Within HSE06, monoclinic MgGaF5 (C2/c, No. 15) ((100) plane strained biaxially by -3.6%) is found to have a computed Eg of 8.10 eV.
Within MS0, rhombohedral Ta2Co3NiSi6 (R3m, No. 160) (at 6 GPa) is found to have a computed Eg of 0.00 eV.
Within r²SCAN, gamma-ZrH ((001) plane strained biaxially by +1.6%) is found to have a density of states within about 0.2 eV of the Fermi energy of 0.456 states/eV per atom, an energy difference ΔE with respect to the unstrained lattice of 3.582 meV/atom and an average in-plane normal stress (+ tensile, − compressive) of 2.737 GPa.
Cu4In4Se7S (Imm2) (-3.6% uniaxial strain along [010]) was studied in SG4, where its V/N equals 23.3 Å³/atom.
Within LDA, triclinic Cd2SiGeP3Bi (P1, No. 1) is found to have a reciprocal of the direction-averaged inverse hole effective mass of 0.135 m₀.
Within HSE06, trigonal Al4NPAs2 (P3m1, No. 156) (remark: doubtful: it includes the strain energy of another functional's geometry) is found to have an E_form of -0.58 eV/atom.
cubic TaAu3 (Fm-3m, No. 225) was studied in HSE06, where its V/N equals 17.2 Å³/atom.
monoclinic MgCd2Zn3Te6 (Cm, No. 8) ((010) plane strained biaxially by -0.75%) was studied in PBEsol, where its V/N equals 30.6 Å³/atom.
Within PET-OMat-S (machine-learned potential), W6Os7 (R-3m) is found to have a Hill shear modulus of 97.61 GPa, a VRH-averaged elastic modulus E of 266.0 GPa, an elastic modulus C11 of 486.5 GPa, an elastic modulus C12 of 263.5 GPa, an elastic modulus C13 of 221.5 GPa and an elastic modulus C33 of 517.1 GPa.
Within r²SCAN, hexagonal SrAgZn (P-62m, No. 189) is found to have an E_form of -0.19 eV/atom.
Within r²SCAN, tetragonal MoWO6 (P4mm, No. 99) is found to have an E_form of -2.19 eV/atom.
Within PET-MAD-S 1.6 (machine-learned potential), HfZr2Pd4As4 (Pm) (+2.25% uniaxial strain along [001]) is found to have an energy difference ΔE with respect to the unstrained lattice of 3.863 meV/atom and a σ (uniaxial, tension positive) of 2.914 GPa.